Computed values

Crystal; Space group; Functional; Result
CrNiRuRh; Pmmm, #47; r2SCAN; "Im ε_inter at ħω = 3 eV 25; Im ε_inter at ħω = 5 eV 5.8"
Sr2AgZn7; P-4m2; r2SCAN; "average QTAIM atomic volume of Sr 19.4 Å³; average QTAIM atomic volume of Ag 23.7 Å³; average QTAIM atomic volume of Zn 20.2 Å³"
La3Co2Ga2; Immm; r2SCAN + spin-orbit coupling; "MCA constant 0.22 MJ/m³; anisotropy energy E_ani 0.11 meV per magnetic atom"
Mg2CrRh9; P4/mmm, #123; r2SCAN; "occupation n_3d per Cr atom 4.9; occupied Cr 3d band center relative to the Fermi level -2.39 eV; occupation n_4d per Rh atom 8.3; occupied Rh 4d band center relative to the Fermi level -2.66 eV"